Simulation summary

Within PBEsol, a sheet of As2Se3 is found to have an ionization energy of 5.20 eV.

Within PBEsol, Mn₃PtNi₂Sb₃ (P3m1) is found to have a density of states within about 0.2 eV of the Fermi level of 0.248 states/eV per atom, a spin polarisation near the Fermi level of 91.96 % and a largest spin moment on one atom of 3.603 μB.